Within r2SCAN+U, Fe₂ScO₂(BO₃) (Pbam) is found to have a hole effective mass along c of 2.0 m0.
C₁₆H₂₆Cl₂CoN₂O₂ (P-1) was studied in r2SCAN+rVV10, where its hole eff. mass (22° from [110]) equals 4.8 m0, its effective mass of holes at 13° to the c-axis equals 5.5 m0 and its hole effective mass at 21° from the a* axis equals 10 m0.